Simulation summary

At the PET-OMat-S (machine-learned potential) level, a nanosheet of Bi5SbTe3Se6 shows an E_mix (reference: Bi5SbTe9 and Bi5SbSe9 sheets of the same type) of 16.20 meV per atom.